Computed values

At the DFT-r2SCAN level, RhCsSe2(11-20) surface (#164) (11.6 Å film) shows a mean distance to the closest neighbouring atom of 2.706 Å, a slab thickness d between the centres of the outermost atoms of 11.57 Å and a shortest interatomic distance of 2.363 Å.

According to r2SCAN+D3(BJ), ThSrBr6 (#51) has a directional harmonic mean hole mass ⟨1/m_h*⟩⁻¹ of 1.381 m_e.

At the DFT-PBEsol level, a neutral lead vacancy defect (site 1 of 2) in SnPb3S4 (#31) (32-atom cell, from the pure elements) shows a ΔE_f of 1.69 eV.

According to M06-SX, a neutral As vacancy (next to 3 Al and 1 In) in InAl5As6 (C2) (48-atom cell) has a theoretical widest band gap in the vicinity of the Fermi level of 0.994 eV, a theoretical energy of the lowest unoccupied state relative to the highest occupied state of 0.446 eV, a total magnetic moment per cell of 1 μB and a highest spin moment of any atom of 0.090 μB.

According to WC, InSeO3F(001) surface (#2) (19.6 Å film) has an ionization potential (IP) of 6.83 eV.

According to PET-MAD-S 1.6 (machine-learned potential), a neutral copper vacancy defect in CuScY (#129) (24-atom cell, from the pure elements) has a ΔE_f of 1.14 eV.

At the SG4 level, Al2InNP2(100) surface (#44) (7.5 Å film) (remark: doubtful: it includes the strain energy of another functional's geometry) shows an E_surf of 0.96 J/m2.

According to DFT-r2SCAN, ordered ZrAuAl0.5Ga0.5 (#115) has a mean atomic volume of 20.6 A^3/atom.

At the DFT-r2SCAN level, Ag substituting for Ni (12-fold site) in Ni5InP (P4/mmm) (1 in 20) shows a unit cell dimension a of 3.681 Å, a lattice parameter c of 6.402 Å, an average distance from the impurity site to the 12 nearest atoms of 2.688 Å and a change in average atomic volume of 2.154 %.

According to DFT-r2SCAN, iodine replacing polonium in ThOPo (#129) (1 in 8) (remark: doubtful: it includes the strain energy of another functional's geometry) has a substitutional energy of 0.01 eV.

According to BEEF-vdW, LaGa3 (C2/m) has a theoretical band-gap energy of 0.00 eV.

At the DFT-PBEsol level, Al5Cu2Co2Ir (#12) shows a density of states N(E) averaged over approximately E_F ± 0.4 eV of 0.475 states/eV per atom.

According to DFT-PBEsol, arsenic replacing oxygen (site 1 of 2) in paramelaconite (Cu4O3) (1 in 12) (remark: doubtful: it relaxed to a cell whose proportions differ from the given one's by over 8%) has a substitutional energy of 3.25 eV.

According to DFT-HSE06, LaSrSi4 (#119) has a density of states N(E) averaged over approximately E_F ± 0.2 eV of 0.254 states/eV per atom.

At the GAM level, Ni3Ru5(11-20) surface (#187) (6.6 Å film) shows a density of states N(E) averaged over approximately E_F ± 0.2 eV of 1.715 states/eV per atom.

At the DFT-r2SCAN level, TaSiC2 (#1) shows a mean atomic volume of 11.7 A^3/atom.

At the DFT-HSE06 level, phosphorus replacing oxygen (site 3 of 5) in B-type scandium sesquioxide (#12) (1 in 27) shows a theoretical widest band gap in the vicinity of the Fermi level of 1.435 eV, a theoretical energy of the lowest unoccupied state relative to the highest occupied state of 1.388 eV, a total magnetic moment per cell of 1 μB and a highest spin moment of any atom of 0.426 μB. Measurements on undoped Sc2O3 (Ia-3) find a band gap of 6.0 eV (approximate).

According to DFT-r2SCAN, ordered Ge0.2Si0.8(001) surface (#141) (6.8 Å film, hydrogen-capped) has an ionization potential (IP) of 5.38 eV.

At the DFT-r2SCAN level, V2Y2O7 (#12) shows a highest spin moment of any atom of 0.830 μB.

At the r2SCAN+D3(BJ) level, a 2D form of UNI (#129) (2 layers) (remark: doubtful) shows an E_vac − E_F of 4.43 eV.

At the HISS level, NiRb2Br5(100) surface (#107) (18.6 Å film) shows an EA of 6.25 eV.

According to PBEsol+D3(BJ), BiBaLi (#194) has a directional harmonic mean hole mass ⟨1/m_h*⟩⁻¹ of 0.139 m_e.

According to DFT-r2SCAN, CsHIF7(100) surface (#2) (10.2 Å film) has an ionization potential (IP) of 7.76 eV.

At the DFT-HSE06 level, MnSrCs2Br6(10-10) surface (#164) (6.7 Å film) shows a net magnetization of 0.50 μB/atom.

At the HSEsol level, Ni2PtRu3(100) surface (#51) (5.6 Å film) shows an E_vac − E_F of 4.92 eV.

At the HSE12s level, the (100) surface of Hf2Ta3VC6 (C2/m) (4.7 Å film) (remark: doubtful: it includes the strain energy of another functional's geometry) shows an E_surf of 3.90 J/m2.

According to revM06, Cs3RbCa2H8 (Amm2) (remark: doubtful: it includes the strain energy of another functional's geometry) has a mixing enthalpy with respect to I4/mmm Cs2CaH4 and I4/mmm Rb2CaH4 of 3.416 meV atom⁻¹.

According to SCAN, bismuth replacing zirconium in a sheet of ordered Hf0.5Zr0.5SSe (25% Bi) has an E_vac − E_F of 6.53 eV.

At the DFT-PBEsol level, GaVO2(11-20) surface (#166) (6.9 Å film) shows an E_surf of 1.24 J/m2.

According to MS-PBEl, NiAs-type cobaltous sulfide(10-10) surface (#194) (11.4 Å film) has an E_vac − E_F of 5.10 eV. When CoS (P63/mmc) is measured, the work function is 4.21 eV (powder, UPS).

According to DFT-PBEsol, SnCoY(100) surface (#62) (7.2 Å film) has a density of states N(E) averaged over approximately E_F ± 0.2 eV of 0.661 states/eV per atom.

According to DFT-r2SCAN, GaAgFr2F6 (#225) has a unit cell dimension a of 8.903 Å.